First-principles data

HLE17 run on MgCoIrSn (space group F-43m), -3% biaxial strain in the (110) plane finished: magnetic moment = 0.23 μB/atom
GGA-PBEsol run on cesium hexafluororhenate(IV) (Cs2ReF6) (space group P-3m1), (0001) in-plane biaxial strain of -1.5% finished: magnetic moment = 0.33 μB/atom
GGA-PBEsol run on V2OF5 (space group C2), (001) in-plane biaxial strain of -2.4% finished: magnetic moment = 0.38 μB/atom
r²SCAN+D3(BJ) run on V3S2Se4 (space group P3m1) finished: magnetic moment = 0.33 μB/atom
PBEsol+SOC run on CoNi3Se4 (space group P-43m), (110) in-plane biaxial strain of -0.5% finished: magnetic moment = 0.17 μB/atom
DFT-LDA run on Rb3RuH6 (space group Fm-3m), at 3 GPa finished: magnetic moment = 0.10 μB/atom
r²SCAN run on CrFe2Pt (space group I-4m2) (remark: doubtful) finished: magnetic moment = 0.68 μB/atom
mBEEF run on Ti5Ru3 (space group Im-3m) finished: magnetic moment = 0.38 μB/atom